First-principles data

Crystal & Symmetry & System & Method & Result \\
\hline
iron antimonate (FeSbO$_{4}$) & I4$_{1}$md, tetragonal & -2.4% biaxial strain in the (001) plane & HSE06 & strain normal to the (001) plane 1.813 % \\
C$_{10}$H$_{10}$Br$_{2}$N$_{2}$ & P$\bar{1}$, triclinic & at 1 GPa & r²SCAN+D3(BJ) & electron effective mass 1.81 m_e \\
zinc bismuth iodide Zn$_{2}$BiI & P4/mmm, tetragonal & - & TM & volume 24.7 Å³/atom \\
hafnium indium gallium nitride Hf$_{6}$InGaN & F$\bar{4}$3m, cubic & - & LAK & density of states within about 0.2 eV of the Fermi level 0.791 states/eV per atom \\